Computed values

We ran PET-MAD-S 1.6 (machine-learned potential) on Ba₄H₄IBr₃ (I4mm) (remark: without LO-TO splitting) and found that its highest Γ-point phonon frequency is 902 cm^-1.
When BaCa₂P₂ (P3̄m1) is calculated with GGA-PBEsol (remark: without LO-TO splitting), the highest Γ-point phonon frequency is 247 cm^-1.
We ran GGA-PBEsol on TiAg (Pmma) (remark: without LO-TO splitting) and found that its highest Γ-point phonon frequency is 232 cm^-1.
When Au4AgIn (C2/m) (+1.6% uniaxial strain along [001], other dimensions held) is calculated with PET-OMAD-S (machine-learned potential) (remark: without LO-TO splitting), the highest Γ-point phonon frequency is 148 cm^-1.
When KMg4SbBi2 (P4/mmm) (+1.6% uniaxial strain along [001]) is calculated with GGA-PBEsol (remark: without LO-TO splitting), the highest Γ-point phonon frequency is 263 cm^-1.
We ran HSE06+D3 on Ga₂TeS (P6₃mc) (+0.8% biaxial strain in the (0001) plane) (remark: without LO-TO splitting) and found that its highest Γ-point phonon frequency is 311 cm^-1.
We ran r²SCAN on Ag3As11 (Cm) (-1% biaxial strain in the (001) plane) (remark: without LO-TO splitting) and found that its highest Γ-point phonon frequency is 273 cm^-1.
We ran PET-OMat-S (machine-learned potential) on MgNbCo₂ (P4/mmm) (remark: without LO-TO splitting) and found that its highest Γ-point phonon frequency is 299 cm^-1.
When NiPdZn2As2 (P-4m2) (+0.75% uniaxial strain along [100]) is calculated with GGA-PBEsol (remark: without LO-TO splitting), the highest Γ-point phonon frequency is 238 cm^-1.
When HfZr₅Al₃N₃ (Cm) (on the lattice of HfZr5Ga3N3) is calculated with PET-OMat-S (machine-learned potential) (remark: without LO-TO splitting), the highest Γ-point phonon frequency is 519 cm^-1.
When BaAg₂SiSe₄ (I4̄2m) (+1.5% biaxial strain in the (001) plane, other dimensions held) is calculated with PET-OMAD-S (machine-learned potential) (remark: without LO-TO splitting), the highest Γ-point phonon frequency is 390 cm^-1.
When ZnGePAs (R3m) (at 1 GPa) is calculated with DFT-LDA (remark: without LO-TO splitting), the highest Γ-point phonon frequency is 379 cm^-1.